Computed values

Calculations on YSc₅N₆ (C2/m) with PET-MAD-S 1.6+D3(BJ) (machine-learned potential) yield a Hill shear modulus of 160.6 GPa and a VRH Young's modulus of 375.7 GPa.
With revTPSS, we obtain for PdPt₃GeSi₃ (Pm) ((100) biaxial strain, ε = +3%) an electronic DOS in a window of about ±0.2 eV centered on the Fermi energy of 0.302 states/eV per atom.
Calculations on Fe₄C (Pm3̄m) (FM spin arrangement) with LDA yield a formation enthalpy of 0.1 eV/atom.
Calculations on bcc Fe (Im-3m) with LDA yield an incompressibility of 258 GPa. In experiments on it, the bulk modulus is 160 GPa (bcc).
With SevenNet-0+D3(BJ) (machine-learned potential), we obtain for NbPb₂AlO₆ (Pmm2) a formation enthalpy of -2.2 eV/atom.
Calculations on BiSnSbTe₄ (R3m) with LDA (remark: without LO-TO splitting) yield a maximum zone-center phonon frequency (no LO-TO splitting) of 160 cm-1.
With PET-OMAD-S (machine-learned potential), we obtain for monoclinic CoGe (C2/m) (+2.4% biaxial strain in the (001) plane, other dimensions held) a strain energy of 16.67 meV/atom and a half-trace of the in-plane stress tensor (compression negative) of 8.151 GPa.
Calculations on YLa (R3̄m) with r2SCAN yield an electronic DOS in a window of about ±0.2 eV centered on the Fermi energy of 1.137 states/eV per atom and an average Fermi velocity of 3.677 10⁵ m/s.
Calculations on Fe₃Pd₂ (R3̄m) with PBEsol yield an electronic DOS in a window of about ±0.2 eV centered on the Fermi energy of 1.050 states/eV per atom, a near-EF spin polarization of -70.81 % and a largest on-site spin moment of 2.977 μB.
Calculations on Al2PSb (R3m) (+1% biaxial strain in the (0001) plane) with GW (G₀W₀@PBE) yield a calculated band gap of 1.1 eV.
Calculations on TaSi₅Ge₆ (P4̄m2) with vdW-DF yield a volume of 24 Å³ per atom.
With MACE-MPA-0 (machine-learned potential), we obtain for gamma′-Ni₄N ((110) biaxial strain, ε = -1%) a strain energy of 1.987 meV/atom and a half-trace of the in-plane stress tensor (compression negative) of -3.214 GPa.